First-principles data

monoclinic Cd2S3Zn (space group Cc) / r2SCAN+rVV10 / modulus of rigidity: 21 GPa / elastic modulus: 57 GPa
γ-Ni2O4Si / r2SCAN+U, with HSE06's ε∞ / highest zone-centre phonon wavenumber with the longitudinal-optical (LO) correction: 948 cm⁻¹
(100) tetragonal Co2In4Tc surface (space group P4/mmm) / r2SCAN / surface energy γ: 1.19 J m⁻²
(11-20) beta-Ge3N4 surface / G₀W₀@r2SCAN, with the vacuum from r2SCAN / G0W0 ionization potential: 7.50 eV / G0W0 electron affinity: 3.49 eV
Chevrel-phase Mo6NdSe8 / r2SCAN+rVV10 / spin polarization P of the electric current (P < 0 for minority spin): 0.00 % / rms Fermi velocity: 1.54 10⁵ m/s / minimum plasma energy ħω_p over all directions: 0.91 eV / ρλ: 50.7 10⁻¹⁶ Ω m² / ρλ along the best axis: 26.3 10⁻¹⁶ Ω m² / highest ρλ among the transport axes: 94.8 10⁻¹⁶ Ω m²
tetragonal FePt2 (space group I4/mmm) / r2SCAN / energy width of the hyperbolic regime: 0.00 eV / chroma C*: 5 / L* colour parameter: 86 / a* (CIE 1976 L*a*b*): 1 / colour coordinate b*: 5 / lowest plasma energy ħω_p over all polarisations: 5.52 eV
orthorhombic Au2Ga3Pd (space group Pmc21) / r2SCAN / modulus of rigidity: 38 GPa / elastic modulus: 103 GPa
tetragonal Ba2Zn (space group I4/mmm) / rev-vdW-DF2 / V/N: 41.4 Å³/atom